spin-polarized r2SCAN+rVV10 on geometries relaxed without spin run on wurtzite-structured ZnO(0001) thin film with zirconium (0001) top and bottom electrodes shorted together, 8 cation planes thick, hcp Zr strained to fit the film, single domain (remark: the same calculation in r2SCAN+rVV10 missed its lab check; an interface reacted; sensitive to the k-mesh; a band edge is near the Fermi level in r2SCAN+rVV10, so carriers may spill into the film; includes any change in the interface's bonding) finished: switching-induced shift of the electron injection barrier (P away from minus toward the electrode) = 0.10 eV